Computed values

Q: What does r2SCAN on r2SCAN+rVV10 geometries give for an O atom (in C5HF6O2, which has no bond to the surface; bonded to C; accepting 2 H bonds from O; one of 2 alike) of reacted hexafluoroacetylacetone (enol) (split into C5HF6O2 (with no bond to the surface) and H (on O)) on GaN(0001), with OH on three in four of the top Ga atoms and H2O on the rest (coverage 0.95 per nm²) (remark: the slab has an unscreened polarization field; the surface is metastable, as it has a lower form; other products may be lower)?
A: The ground-state QTAIM charge of O is -1.18 e, the final-state partial charge on O from Bader analysis, including the charge of the core hole is -0.72 e, the adsorbate's uptake of Bader electrons in response to core ionisation (overstates the charge transfer) is 0.11 and the spread of initial-state O 1s binding-energy shifts over like sites (maximum minus minimum) is 0.14 eV.

Task: estimate the r2SCAN with half a core hole result for an O atom (of a hydroxyl; neighbours In at 2.12 Å (which has 6 O), In at 2.17 Å (6 O), In at 2.34 Å (6 O); H at 0.998 Å; 1.0 Å from the defect) at interstitial H (charge +1; as a hydroxyl; nearest metals In at 2.4 Å, In at 2.4 Å, In at 2.7 Å, Ga at 2.7 Å and Ga at 2.9 Å) in amorphous In-Ga oxide (In:Ga = 2:1) (1 eV broadening, energy scale calibrated to ZnO's measured peak) (remark: such values missed their lab check; a learned potential made the glass).
Answer: photon energy at which the O K-edge absorption cross section first reaches 0.25 Mb 533.19 eV, center of mass of the O K-edge XAS spectrum between 528 and 548 eV 540.07 eV, O K-edge NEXAFS peak position (1st of 3) 534.8 eV, O K-edge absorption peak energy (2nd of 3 peaks) 539.9 eV and O K-edge absorption peak energy (3rd of 3 peaks) 546.9 eV

Q: What does ωB97X-D3(BJ) give for the association complex formed by SiHCl(CH3)2 and AlH3 in the gas phase before they exchange ligands to yield SiH2ClCH3 and AlH2(CH3) (singlet state)?
A: The Al–C distance (bond formed in the reaction) is 3.67 Å and the Mayer bond order of the Al–C bond formed in the reaction is 0.00.

Q: What does optB88-vdW//rev-vdW-DF2 give for the loss of one H atom from adsorbed (CH3)3CNH2 to the Mo(110) surface, leaving CH3C(CH2)(CH3)NH2* and H*, at a bromine precoverage of 5.3 atoms per nm² (A = 1.12 nm²) (remark: the same calculation in rev-vdW-DF2 missed its lab check on clean surfaces' barriers; the layer rearranges into a higher form than its reference, and a lower one may exist; any barrier to entering the layer is left out)?
A: The transition-state energy referenced to the vapour-phase reactant is -0.13 eV.

Q: What does CCSD(T)//ωB97X-D3(BJ) give for the gas-phase protolysis TaBr4F + HF → TaBr3F2 + HBr (remark: the same calculation in ωB97M-V missed its lab check on transition metals' reaction enthalpies)?
A: The reaction enthalpy ΔHr (298 K) is -34.1 kJ mol⁻¹.

Task: estimate the r2SCAN on HSE06 geometries result for substitutional mercury (Hg(Ge)) in diamond-cubic Ge (at the measured lattice, charge 0, spin 1, about C3v symmetry, nucleus: Ge with 4 Ge at 2.42 to 2.45 Å, 4.1 Å from the atom with the most spin, mean of 3 alike) (remark: the ground state is unsure; probably depends on the cell's size; sensitive to the k-mesh).
Answer: atomic spin population (Voronoi partitioning) 0.008 electrons

Q: What does TASK give for an O vacancy with added 2 H near the interface of Al2O3 on Ga-terminated GaAs(001) (0.1 Å into the amorphous Al2O3 from interface 1, the upper cation-terminated (001) face of GaAs against Al2O3) (remark: one site in one model; a metastable level in HSE06; includes a wider rearrangement of the stack; the same calculation in HSE06 missed its lab check)?
A: The defect transition level (-1/-2) above EV of GaAs is 0.59 eV.

Q: What does HSE give for a zirconium–oxygen defect pair (Zr(Si)–O(i)) in alpha-quartz SiO2 (charge +1, spin 1/2, about C1 symmetry, nucleus: Si with 4 O at 1.60 to 1.62 Å, 3.61 Å from the atom with the most spin) (remark: the isotropic part lacks core polarization)?
A: The isotropic hyperfine constant a(²⁹Si) is 0.73 MHz and the anisotropic ²⁹Si hyperfine constant b (A∥ = a + 2b) is -0.30 MHz.

Task: estimate the r2SCAN+rVV10 result for single Ta atom on freestanding pristine monolayer 1T-PtSe2 (remark: this method missed its lab check; may not be converged; at its deepest site the atom has taken the place of one Pt, which it pushed off).
Answer: binding energy at the most stable site, relative to the free atom (positive = bound) 7.39 eV and most favourable site energy per Ta atom relative to bulk Ta 0.91 eV

Q: What does RPBE//rev-vdW-DF2 give for the decomposition of Al(CH3)2(Cp)* into Al(CH3)2* and (Cp)* on Al/Ru-terminated RuAl(110) (remark: further bonds break past the saddle)?
A: The transition-state energy referenced to the vapour-phase reactant is -0.63 eV.

Q: What does ωB97M-V/SMD//B3LYP-D4 give for the third intermediate in the aqueous cleavage of the Si-O bond of Si(OSiH3)2F-OSiH3 (a cluster model of SiO2) by water (helped by F⁻) (3 further explicit waters, etchant at 1 mol/L, associative path; at this point: adduct)?
A: The Si-O WBO (bond to leaving group) is 0.69, the IAO partial charge of the central Si is 1.91 e and the IAO charge on the leaving O is -1.02 e.

Q: What does optB86b-vdW on r2SCAN geometries give for Pt on N's site in Nb2N (P-31m) (the lowest of the inequivalent sites) (remark: not checked against measurements)?
A: The solution energy of Pt relative to bulk Pt and N2 is 6.95 eV.

Q: What does transition-state theory on r2SCAN+rVV10 give for a single Zr atom adsorbed on monolayer 1T-ZrS2 (remark: this method missed its lab check on barriers; may depend on the cell and k-mesh; assumes that the spin changes freely along the path)?
A: The hop frequency per pathway in the easiest direction at 25 °C is 1.3e-05 s⁻¹, the hop frequency per pathway in the easiest direction at 100 °C is 0.043 s⁻¹, the hop frequency per pathway in the easiest direction at 250 °C is 440 s⁻¹ and the hop frequency per pathway in the easiest direction at 400 °C is 74000 s⁻¹.

Q: What does HSE give for interstitial fluorine in amorphous indium gallium zinc oxide (In:Ga:Zn = 3:2:1) (mean of the values at the individual sites) (remark: a learned potential made the glass; not checked against measurements; a lower hop is often missed; one hop doesn't show how mobile it is)?
A: The lowest single-hop migration barrier of F, charge -1 is 0.98 eV.

Task: estimate the r2SCAN+rVV10 on rev-vdW-DF2 geometries result for an ordered monolayer of the thiol C12H26S (R-SH → RS* + ½ H2, R = dodecyl) on clean Al(111) (packing density 3.63 molecules/nm², 1 per supercell) (remark: not checked against measurements; a thicker slab binds a little more weakly).
Answer: average reaction energy per adsorbate (uncoated surface and gas as reference, negative = favourable) -2.11 eV

Q: What does ωB97M-V/SMD//B3LYP-D4 give for the aqueous oxidation of the Ge-Si bond of GeH(SiH3)(OH)-SiH3 (a cluster model of SiGe) by H2O2 with HF (3 further explicit waters, etchant at 1 mol/L, its parts already together, multistep oxidation) (remark: this method missed its lab check; the change with temperature is unreliable; ωB97M-V's barriers for Ge and SiGe are far above those from measured etch rates)?
A: The Δ‡G at 80 °C (greatest increase from the reactants or any preceding local minimum) is 85.0 kJ mol⁻¹ and the per-bond log10 TST rate (rate in s⁻¹) for 1 M preassociated etchant at T = 80 °C is 0.3.

Task: estimate the ωB97M-V/C-PCM//B3LYP-D4 result for the aqueous oxidation of the Si-Si bond of SiF3-SiF3 (a cluster model of silicon) by peracetic acid (reactants plus 3 explicit H2O, etchant conc. 1 M, multistep oxidative route) (remark: this method missed its lab check).
Answer: G(reactant complex) − G(separated reactants) at 25 °C 4.9 kJ mol⁻¹, activation free energy from the separated reactants to the first transition state (Si–O bond formation) at 25 °C 8.6 kJ mol⁻¹, Gibbs free energy change from the isolated reactants to the first intermediate, in which the bond remains intact, at 25 °C 1.7 kJ mol⁻¹, free energy of the second transition state (formation of the Si–O bond) relative to the isolated reactants at 25 °C 10.0 kJ mol⁻¹, ΔG_rel of the 2nd intermediate vs. free reactants (uncleaved bond), 25 °C 0.7 kJ mol⁻¹ and Gibbs energy of the third intermediate relative to the separated reactants (with the bond whole, 25 °C) 16.2 kJ/mol

Q: What does binary-encounter-Bethe (BEB) theory on Hartree-Fock orbitals with an ωB97M-V threshold give for gaseous Sn(nBu)Cl3 (name: butyltrichlorotin) (remark: this method missed its lab check)?
A: The maximum total electron-impact ionization cross section is 22.3 Å².

Task: estimate the GGA-PBEsol result for cation-codoped polar orthorhombic ZrO2 containing Ge (6.25% of cation sites) and Ti (6.25% of cation sites) (0 GPa, Zr28Ge2Ti2O64 quasirandom supercell, single configuration) (remark: linear only in small fields).
Answer: tr(ε^S)/3 (static, relative) 34.7, κ along the long axis a (static, fixed strain) 23.3, static relative permittivity εr along the b axis at constant strain 38.8 and κ along the polar axis c (static, fixed strain) 41.9

Task: estimate the r²SCAN result for CuI (F-43m) (in shear on (111) along [-1-12], other stresses relaxed).
Answer: energy increase ΔE relative to the unsheared crystal at 1.4% shear strain 0.2 meV per atom, energy increase ΔE relative to the unsheared crystal at 3.5% shear strain 1.2 meV per atom, energy increase ΔE relative to the unsheared crystal at 7% shear strain 5.1 meV per atom, energy increase ΔE relative to the unsheared crystal at 10.5% shear strain 11.8 meV per atom, energy increase ΔE relative to the unsheared crystal at 14% shear strain 21.6 meV per atom and energy increase ΔE relative to the unsheared crystal at 17.5% shear strain 34.7 meV per atom

Q: What does RPBE on rescaled PBEsol geometries give for C atom adsorption on the (111) surface of Co (Fm-3m) (ideal (332) stepped surface with 11.3 Å wide terraces and close-packed B steps bearing a triangular microfacet, C at the step every 7.3 Å, bound to 1 Co at the bottom of the step, 2 terrace Co and 2 Co of the step edge)?
A: The C magnetic moment is 0.1 μ_B.

Q: What does ωB97M-V//r2SCAN+rVV10 give for the reaction Sn* + 4 F* + 4 Ga(NMe2)3(g) → Sn vacancy + Sn(NMe2)4(g) + 4 GaF(NMe2)2(g) at a top Sn atom (originally bonded to 6 F) on SnF4 (001) (cell area 1.65 nm²) (remark: r2SCAN+rVV10 missed its lab check on which materials etch)?
A: The overall reaction energy per atom removed is 3.63 eV.

Task: estimate the GGA-PBEsol result for diffusion of the Si self-interstitial along the coincidence interface of tetragonal MoSi2(110) with TiN(001) (coincidence-site match of 6:12 surface cells, θ = 1.7°, TiN strain 2.7%, -3.8%) (remark: the same calculation in r2SCAN missed its lab check; an idealized interface).
Answer: [-111] migration barrier 0.78 eV, in-plane migration barrier perpendicular to [-111] 0.78 eV, lowest-direction migration energy relative to bulk 0.37 eV and migration barrier in the easiest direction minus the bulk's, plus the segregation energy -3.24 eV

Q: What does HSE give for an added Si atom (bonded to 3 N at 1.77 to 1.81 Å; 0.8 Å into the GaN from the interface at the Ga face (0001) of GaN) at a Ga dangling bond (backed by three N) with Si in place of the Ga (charge +1; spin moment 1 μB; 0.8 Å into the GaN from the interface at the Ga face (0001) of GaN) in a stack of SiO2 on the polar planes of GaN (remark: one small model of the interface)?
A: The ground-state intrinsic atomic orbital (IAO) charge on the silicon atom is 1.11 e.

Task: estimate the HSE06 on r2SCAN geometries result for an O atom (bonded to 4 Ga; 2.97 Å from the defect) at interstitial H (charge -1; as H on metal; nearest metals Ga at 1.6 Å, Ga at 2.0 Å, Ga at 2.7 Å, Ga at 2.9 Å and Ga at 2.9 Å) in non-crystalline Ga2O3 (remark: such values missed their lab check; a learned potential made the glass; usually not the lowest form at this charge).
Answer: NQCC C_Q for ¹⁷O 1.75 MHz

Q: What does r2SCAN+rVV10 with PBEsol's Born charges and ε∞ give for Sr-deficient perovskite SrHfO3 with 1 Sr-site vacancy and 2 Sr-site Nd per 8 f.u. (minimum-energy configuration among those sampled, fully optimized, Pm symmetry, a ≤ b ≤ c in pseudocubic notation, monodomain, clamped-cell response at 0 K) (remark: this method missed its lab check)?
A: The average static permittivity ⟨εs⟩ is 24.1, the total (electronic + ionic) dielectric constant along a is 26.6, the b-axis static k value is 23.2 and the c-axis static dielectric constant is 22.5.

Q: What does r2SCAN+rVV10 give for the band of the bend of SiH bonded to three Si (2 modes per cell) at the reacting site before the step H* + H* → H2(g) (at neighbouring atoms of two dimers in one row (Si-H and Sn-H)) on H-covered Si(001)-2×1 (2.4 nm² cell) (remark: not checked against measurements)?
A: The out-of-plane IR intensity per cell is 0.2 km/mol.

Q: What does RPBE at r2SCAN's lattice give for B on As's site in zinc-blende GaAs (F-43m) (charge -2, Td symmetry)?
A: The average B–Ga bond length (4 bonds of the defect B, 64-site supercell, single k-point) is 2.078 Å.

Q: What does TASK give for 2 H added to a regular Si-Si bond near the interface of SiO2 on Si-strained Si0.5Ge0.5(001) (distance from interface 1 into the Si0.5Ge0.5: 1.6 Å) (remark: one site in one model; one charge is only metastable; the passivant doesn't stay bonded at the defect; the defect moves or rebonds away from this site; its rebonding leaves an atom further out short of a bond; its depth differs with its charge; the same calculation in HSE06 missed its lab check)?
A: The defect transition level (+2/+1) above EV of Si0.5Ge0.5 is -0.78 eV.

Q: What does HSE06 on r2SCAN geometries give for an In atom (bonded to 5 O; 2.00 Å from the defect) at an O vacancy (charge +2; the missing O was bonded to 1 In and 2 Zn; nearest metals Zn at 2.0 Å, In at 2.0 Å, Zn at 2.1 Å, Ga at 3.5 Å and In at 3.7 Å) in amorphous InGaZnO_x (In/Ga/Zn molar ratio 1/2/1) (remark: such values missed their lab check, which had only other elements; a learned potential made the glass; includes a lasting rearrangement of the glass; the sign means little, as η is near 1)?
A: The ¹¹⁵In C_Q is -330 MHz.

Q: What does r²SCAN give for an O atom (bonded to 1 In, 2 Ga and 1 Zn; 2.39 Å from the defect) at an O vacancy holding two H (charge +2; as one H on metal and a hydroxyl; the missing O was bonded to 1 In, 1 Ga and 1 Zn; nearest metals Ga at 2.1 Å, Zn at 2.2 Å, In at 2.7 Å, Ga at 2.8 Å and Zn at 3.1 Å) in amorphous InGaZnO_x (In/Ga/Zn molar ratio 1/4/1) (remark: not checked against measurements; a learned potential made the glass; without the cell's charged background, about 0.2 eV higher per unit of positive charge; with the core hole its sign may differ)?
A: The initial-state O 1s core-level binding energy shift relative to the O average in the defect-free film is 0.35 eV and the initial-state contribution to the O 1s binding energy shift, referenced to the same atom with no defect present is 0.39 eV.

Task: estimate the r2SCAN+rVV10 result for a Cl atom (in ClF, which has no bond to the surface; bonded to F; accepting 2 H bonds from N) of reacted ClF3 (split into ClF2 (with no bond to the surface) and F (on H)) on AlN(0001) with its top Al layer fully capped by NH2 and NH3 in a 3:1 ratio (adsorbate coverage of 1.00 per nm²) (remark: the slab has an unscreened polarization field; other products may be lower).
Answer: chlorine–fluorine bond length 1.75 Å, minimum H-to-acceptor distance in H-bonds accepted from nitrogen donors 2.34 Å and vertical offset Δz from the highest non-H atom of the pre-adsorption surface 2.5 Å